Within r²SCAN, TiUCdO6 (P-31c, #163) is found to have an absolute value of eQV_zz/h at the titanium nucleus of 10.8 MHz, a Ti NQR frequency ν_NQR (highest line) of 2.31 MHz, a Vzz at the O nucleus of -2.74 ×10²¹ V/m², an asymmetry parameter η of the O EFG tensor of 0.86, an absolute value of eQV_zz/h at the oxygen nucleus of 1.70 MHz and an O NQR frequency ν_NQR (highest line) of 0.459 MHz.
Within r²SCAN, SnGa2In (Cmcm, #63) is found to have a per-atom electron population of the occupied In(5s) states of 1.3, a barycentre of the filled part of the In 5s band referenced to the Fermi energy of -4.24 eV, a per-atom electron population of the occupied In(5p) states of 1.4, a barycentre of the filled part of the In 5p band referenced to the Fermi energy of -4.29 eV, a per-atom electron population of the occupied Ga(4s) states of 1.3 and a barycentre of the filled part of the Ga 4s band referenced to the Fermi energy of -5.63 eV.
AlPdTi4 (P4/mmm, #123) was studied in r²SCAN, where its shortest Ti–Pd bond length equals 2.74 Å and its shortest Ti–Al bond length equals 2.77 Å.
Within r²SCAN, Zn3PdLa2Ge4 (P-4m2, #115) is found to have a hyperbolic bandwidth of 0.00 eV and a mean ε2 over 800–2500 nm (interband only, no Drude term) of 35.
Y2TiS5 (Pnma) was studied in r²SCAN, where its formation energy equals -2.02 eV per atom.
CuNiSc (Cmcm, #63) was studied in r²SCAN, where its per-atom electron population of the occupied Sc(3d) states equals 1.9, its barycentre of the filled part of the Sc 3d band referenced to the Fermi energy equals -2.12 eV, its per-atom electron population of the occupied Ni(3d) states equals 8.9, its barycentre of the filled part of the Ni 3d band referenced to the Fermi energy equals -1.92 eV, its per-atom electron population of the occupied Cu(3d) states equals 9.7 and its barycentre of the filled part of the Cu 3d band referenced to the Fermi energy equals -3.22 eV.
YbCsGeTe3 (Cmcm, #63) was studied in r2SCAN+rVV10, where its μ_Yb equals 0.27 μB.
PmTeCl (P4/nmm, #129) was studied in r2SCAN+rVV10 shifted to the HSE06 gap, where its n(E ⊥ c) at 589 nm equals 3.24 and its index of refraction along c at a wavelength of 589 nm equals 2.94.
AlLa5Si2O13 (Pm, #6) was studied in r²SCAN, where its V/N equals 14.2 Å³ per atom.
Within r2SCAN+rVV10, the 189Os Mössbauer spectrum of Rb2OsI2Br4 (Fmmm) is found to have an osmium isomer shift δIS (rel. to Ir-189 source) of 1.02 mm/s.
Within r²SCAN, Y4CON2 (I4/mmm) is found to have an absorption cross section per unit volume of a small sphere in water from 400 to 700 nm of 12 μm²/μm³ and an absorption cross section per unit volume of a small sphere in water from 700 to 1350 nm of 5.9 μm²/μm³.
Within r²SCAN, AlPdY4 (F-43m, #216) is found to have an elastic shear modulus of 27.5 GPa, an E-modulus of 72.0 GPa, a Poisson ratio of 0.31, a mass per unit volume of 5.14 g/cm^3, a bulk modulus of elasticity of 62.6 GPa and an A^U of 0.01.
Be7Rh5 (Immm, #71) was studied in r²SCAN, where its unscreened plasma energy of the conduction electrons equals 5.26 eV, its lowest of the three principal unscreened plasma energies equals 4.68 eV, its lowest plasmon energy ħω_pl equals 23.50 eV, its solar absorptance of an opaque sample equals 41 %, its luminous transmittance of a 10 nm thick film equals 24 % and its hyperbolic bandwidth equals 0.00 eV.
panichiite (ammonium chlorostannate) was studied in r2SCAN+rVV10, where its Vzz at the Cl nucleus equals 15.9 ×10²¹ V/m², its asymmetry parameter η of the Cl EFG tensor equals 0.00, its absolute value of eQV_zz/h at the chlorine nucleus equals 31.4 MHz and its Cl NQR frequency ν_NQR (highest line) equals 15.7 MHz.
Within r²SCAN, RuZr3 (Cmcm, #63) is found to have a CIELAB lightness L* of 79, an a* (CIELAB colour) of 1, a b* value of 0.00 and a CIELAB chroma of 1.
Within r²SCAN, Fe6IrGa (R-3m) is found to have a second-order elastic constant C11 of 324 GPa, a second-order elastic constant C12 of 135 GPa, a second-order elastic constant C13 of 90.7 GPa, a second-order elastic constant C33 of 340 GPa, a second-order elastic constant C44 of 55.4 GPa and a second-order elastic constant C14 of -42.3 GPa.